{"formula": "Mn3HgTe4", "sg": "Pm", "xc": "SevenNet-l3i5 (machine-learned potential)", "remark": "not the ground state; without LO-TO splitting", "highest Γ-point phonon frequency [cm^-1]": 168}
{"formula": "SrAuSb", "sg": "P-6m2, #187", "xc": "PBEsol", "remark": "without LO-TO splitting", "highest Γ-point phonon frequency [cm^-1]": 158}
{"formula": "beta-Sn", "sg": "I41/amd, #141", "case": "[100] axis strained uniaxially by +1%", "xc": "PBEsol", "remark": "without LO-TO splitting", "highest Γ-point phonon frequency [cm^-1]": 134, "measured": "Sn (β-Sn, I41/amd): highest zone-centre phonon = 126.6 cm⁻¹ (Γ5 mode, zero-pressure value of fit to pressure data, Raman spectroscopy)"}
{"formula": "Ca3SiO", "sg": "Imma, #74", "xc": "r2SCAN", "remark": "without LO-TO splitting", "highest Γ-point phonon frequency [cm^-1]": 396}
{"formula": "Mo4W5", "sg": "P-3m1, #164", "xc": "CHGNet 0.3.0 (machine-learned potential)", "remark": "without LO-TO splitting", "highest Γ-point phonon frequency [cm^-1]": 147}
{"formula": "BaTiF6", "sg": "Fm-3m, #225", "xc": "PET-MAD-S 1.6 (machine-learned potential)", "remark": "without LO-TO splitting", "highest Γ-point phonon frequency [cm^-1]": 637}
{"formula": "Ag2GaBO4", "sg": "I-4, #82", "case": "under biaxial strain of +0.75% in the (001) plane", "xc": "HSE06", "remark": "without LO-TO splitting", "highest Γ-point phonon frequency [cm^-1]": 886}
{"formula": "ScRhPt2", "sg": "P4/mmm, #123", "xc": "LDA", "remark": "without LO-TO splitting", "highest Γ-point phonon frequency [cm^-1]": 253}